Calculated properties

rhodium segregated at the Cu(111)∥Ru(0001) coincidence interface, 1 solute per 0.72 nm², 13:12 surface unit cell match, twist angle 16.1°, Ru strain -2.7% and -2.7% | PBEsol (remark: not checked against measurements; an idealized interface, with no sites tried inside the Ru) | minimum segregation energy over all sites, relative to a substitutional site in bulk Cu (negative if bound): -0.08 eV
P at the Σ19 (331)[1-10] symmetric tilt grain boundary in fcc Cu, substituting for Cu 1.8 Å from the boundary plane, one solute atom per 1.11 nm² | r2SCAN (remark: this method missed its lab check) | dopant or impurity segregation energy, bulk Cu substitutional site as zero (negative if trapped): -0.34 eV
F at the Cu(111)/Ta-terminated rock-salt TaN(111) coincidence interface, Γ = 1/0.72 atoms/nm², 13:9 interface supercell, twisted by 13.9°, TaN lattice strained -2.3% and -2.3% | RPBE (remark: not checked against measurements; an idealized interface, with no sites tried inside the TaN; the partner has distorted) | minimum segregation energy over all sites, relative to a substitutional site in bulk Cu (negative if bound): -1.47 eV
Pb at the coincidence interface of Cu(111) with N-terminated TiN(111), one solute atom per 0.66 nm², matched at 4:3 surface cells, rotated by 30°, TiN strained by -2.4% and -2.4% | RPBE (remark: not checked against measurements; an idealized interface, with no sites tried inside the TiN) | minimum segregation energy over all sites, relative to a substitutional site in bulk Cu (negative if bound): 0.00 eV